First-principles data

[DFT (LDA)] Mo1 Re1 Te8 W2 in Pm, no. 6 (remark: doubtful: it includes the strain energy of another functional's geometry): enthalpy of mixing ΔH_mix from the Pm end members W3MoTe8 and Re3MoTe8 = -0.638 meV per atom